formula & space group & system & functional & remark & result \\
\hline
reaction Cu(hfac)(vtms)* → Cu(CF3C(O)CC(CF3)O)(vtms)* + H* on Al-terminated θ-CuAl2(001) precovered with 21.9 Cu per nm² & - & 1.83 nm² cell, hfac: hexafluoroacetylacetonate, vtms: vinyltrimethylsilane, SiC5H12 & RPBE//rev-vdW-DF2 & the surface itself rearranges; counts from the reactant's rearranged layer; the top may be too high, as its layer is in a higher form than the reactant's; the layer is metastable; the clean surface was searched harder than the layer; it binds differently on the clean surface & ΔEa,app (covered − clean), with gas-phase reference states 1.07 eV \\
hexagonal Si3N4 & P6_3/m & brittle cleavage on a (10-10) plane containing an interstitial hydrogen layer, β-Si3N4 prototype, Γ_H = 9.06 nm⁻² or 2 per primitive cell of the fracture plane, cell charge q = 0, fracture through the 1.24 Å interlayer gap, two Si-terminated faces & PBEsol on rescaled r2SCAN geometries & not checked against measurements; may be of another magnetic state; the guest affects this cut only indirectly & change in the work of rigid separation from the pure host value, per hydrogen atom 0.01 eV; critical stress σc for rigid cleavage, estimated at the r²SCAN peak-stress opening 53.8 GPa; relative change in peak traction compared with the pure crystal, estimated at the r2SCAN peak opening 0.0 % \\
CdTe & - & F at an interstitial site, in the lowest-lying minimum on its diffusion path & r²SCAN & not checked against measurements & principal value of the isotropic elastic dipole tensor, P, for q = -1 and EF = E_VBM (positive = expansive) -0.5 eV \\
O vacancy filled by one H in amorphous In2O3 (150-atom simulation cells) & - & - & DD-PBE0 & a learned potential made the glass; not checked against measurements; leaves out levels buried in the valence band; some of its traps are shallow in r2SCAN, and may ionise in a larger cell & inter-site standard deviation of the occupied defect-state Kohn-Sham eigenvalue, charge -1 0.25 eV \\
trigonal Ni2Al3 & P-3m1 & V_Al–Br complex, most favorable of the nonequivalent Al sites, Br surrounded by 5 Ni and 3 Al atoms & RPBE on rescaled r2SCAN geometries & not checked against measurements; the lowest interstitial has a host atom off its site, which may take a high barrier to reach; includes the vacancy's move to another kind of site & vacancy trapping energy of interstitial bromine neglecting zero-point energy (positive when trapping is favorable) 2.88 eV; trapping energy of interstitial bromine at the vacancy (positive if trapping is favourable, including r2SCAN zero-point energy) 2.88 eV \\
diamond-cubic Ge & Fd-3m & Hg on Ge's site, at the measured lattice, charge 0, spin 1, about C3v symmetry, nucleus: Ge with 4 Ge at 2.43 to 2.46 Å, 3.99 Å from the atom with the most spin, mean of 3 alike & HSE & the ground state is unsure; probably depends on the cell's size; sensitive to the k-mesh; the isotropic part lacks core polarization & isotropic component of the germanium-73 hyperfine tensor -0.81 MHz; b(⁷³Ge) (hyperfine tensor with A∥ = a + 2b) -0.48 MHz \\
clean Ni(111) single-crystal surface & - & ordered monolayer of the sulfonic acid C8H18O3S (R-SO3H → RSO3* + ½ H2, R = octyl), grafting density 3.21 molecules/nm², 1 per simulation cell & BEEF-vdW on rev-vdW-DF2 geometries & this kind of calculation missed its lab check; such changes were mostly too negative & work function shift ΔΦ on coating 0.32 eV \\
MoO2Br2(ads) → MoOBr2(ads) + O(ads) on Mo(321) at a NH precoverage of 12.6 nm⁻² & - & A = 1.11 nm² & r2SCAN+rVV10//rev-vdW-DF2 & the same calculation in rev-vdW-DF2 missed its lab check on clean surfaces' barriers; the barrier may be far too high, as the top wasn't joined to the reactant; no saddle, as the path falls straight to the products & top of the proposed energy profile, with the gas-phase reactant as the zero of energy -3.40 eV \\
bare Pt(111) & - & N atom (bonded to 2 C and Hf, and to Pt of the surface; one of 3 alike) of intact adsorbed HfCp(NMe2)3, coverage 0.94 per nm² & RPBE ΔSCF on r2SCAN+rVV10 geometries & its lab check passed, but had no case like this & N 1s core-level binding energy (CLBE, Fermi-level reference, aligned to one measured peak) 398.79 eV \\
H/Si(100)-(2×1) (1 ML, one H per dimer atom) & - & adsorbed atomic Cl, adsorbed at an areal density of 0.85/nm² & r2SCAN on r2SCAN+rVV10 geometries & a bond of the surface opens & adsorbate-induced VL shift vs. the surface before adsorption 0.16 eV \\
stibnite Sb2S3 & Pnma & B at an interstitial site & r2SCAN+rVV10 with HSE06 band edges & a lower state may be missing & zero-phonon line for hole capture in charge state +2 1.14 eV; structural relaxation energy after a defect of charge +2 captures a hole 0.34 eV; mean phonon energy ħω for hole capture at q = +2 21 meV; Huang–Rhys factor S (lower bound, hole capture, q = +2) 16.3; classical hole capture barrier (q = +2) 0.46 eV; full width at half maximum of the emission band at room temperature for hole capture at charge +2 0.32 eV \\
reduced-density amorphous InGaZnO4 (ρ = 5.53 g cm⁻³) & - & Zn atom (bonded to 4 O; 3.98 Å from the defect) (the higher in coupling of 2 such) at an O vacancy holding one H (charge -1; as H on metal; the missing O was bonded to 1 Ga and 2 Zn; nearest metals Zn at 1.2 Å, Zn at 1.8 Å, Ga at 1.9 Å, Zn at 3.3 Å and Ga at 3.8 Å) & HSE06 on r2SCAN geometries & such values missed their lab check; a learned potential made the glass; it may ionize in a larger cell; metals trap two of the electrons, and in HSE06 such forms are almost never as stable as charge +1 & C_Q(⁶⁷Zn) 26.6 MHz \\